InGaZnO₄ (amorphous, low density, 4.75 g/cm³), O atom (bonded to 3 In and 1 Zn; 2.69 Å from the defect) at an O vacancy holding one H (charge -1; as H on metal; the missing O was bonded to 3 In; nearest metals In at 2.0 Å, In at 2.2 Å, In at 2.3 Å, Ga at 3.2 Å and Zn at 3.6 Å) by HSE06 on r2SCAN geometries (remark: such values missed their lab check; a learned potential made the glass; it may ionize in a larger cell; metals trap two of the electrons, and in HSE06 such forms are almost never as stable as charge +1) => quadrupole coupling C_Q of ¹⁷O 1.98 MHz